alpha-gallium nitride, Be at the Ga position, charge 0, spin 1/2, about C3v symmetry, nucleus: N with 3 Ga at 1.94 Å, with the most spin by PBEsol on HSE06 geometries -> a_iso(¹⁴N) 17.8 MHz, ¹⁴N anisotropic hyperfine constant b (A∥ = a + 2b) 25.0 MHz, C_Q(¹⁴N) 2.41 MHz, N↑ − N↓ in the atom's Voronoi cell 0.548 electrons
hexagonal boron nitride, O–Mg complex (O(N)–Mg(B)), at the measured lattice, charge -1, spin 1/2, about Cs symmetry, nucleus: N with 3 B at 1.44 to 1.51 Å and 1 Mg at 2.29 Å, 1.51 Å from the atom with the most spin by PBEsol on HSE06 geometries -> a_iso(¹⁴N) 16.7 MHz, ¹⁴N anisotropic hyperfine constant b (A∥ = a + 2b) 1.74 MHz, N↑ − N↓ in the atom's Voronoi cell 0.043 electrons
wurtzite aluminum nitride, W at the Al position, charge +1, spin 1, about C3v symmetry, nucleus: N with 3 Al at 1.90 to 1.92 Å and 1 W at 1.97 Å, 1.97 Å from the atom with the most spin, mean of 3 alike by DD-PBE0 on HSE06 geometries -> a_iso(¹⁴N) -1.61 MHz, ¹⁴N anisotropic hyperfine constant b (A∥ = a + 2b) 1.52 MHz, C_Q(¹⁴N) -0.48 MHz, N↑ − N↓ in the atom's Voronoi cell 0.085 electrons
disilicon dinitride oxide (Si2N2O) [Cmc21], Ni at the Si position, charge +1, spin 5/2, about C1 symmetry, nucleus: N with 2 Si at 1.75 Å and 1 Ni at 1.89 Å, 1.89 Å from the atom with the most spin, mean of 2 alike by PBEsol on HSE06 geometries -> a_iso(¹⁴N) 9.89 MHz, ¹⁴N anisotropic hyperfine constant b (A∥ = a + 2b) 3.36 MHz, C_Q(¹⁴N) 1.18 MHz, N↑ − N↓ in the atom's Voronoi cell 0.645 electrons
β-silicon nitride, Ti–B complex (Ti(Si)–B(Si)), charge 0, spin 1/2, about Cs symmetry, nucleus: N with 3 Si at 1.74 to 1.75 Å, 2.82 Å from the atom with the most spin, mean of 2 alike by HSE06 -> a_iso(¹⁴N) 5.89 MHz, ¹⁴N anisotropic hyperfine constant b (A∥ = a + 2b) 4.72 MHz, C_Q(¹⁴N) -1.48 MHz, asymmetry parameter η 0.13, N↑ − N↓ in the atom's Voronoi cell 0.082 electrons, atomic s spin population ρ_s (PAW sphere) 0.003 electrons